Simulation summary

crystal & space group & system & theory & shortest B–O distance among the neighbors of B and of its initial site [Å] & B–O bond-stretching force constant (closest O atom among the neighbours of B and of its original site) [eV/Å²] & d(B–O) for the 2nd closest O neighboring B or its starting site [Å] & longitudinal force constant between B and the 2nd nearest of the O atoms neighboring it or its starting site [eV/Å²] & interatomic distance from B to its 3rd nearest O among the neighbours of B and of its original site [Å] & stretching constant k(B–O) for the 3rd nearest O among atoms neighboring B or its starting site [eV/Å²] \\
\hline
monoclinic HfO2 & P21/c & B on Hf's site, charge +3, B relaxed off the site, like an interstitial beside a vacancy & HSE06 & 1.39 & 20.7 & 1.41 & 17.9 & 1.44 & 12.9 \\